Calculated properties

YHfPt₄Ga₂ (No. 187) was studied in GGA-PBEsol, where its atomic volume equals 17.5 Å3/atom.
Ca₂BiSb (No. 160) was studied in PET-OMat-S (machine-learned potential), where its atomic volume equals 34.6 Å3/atom.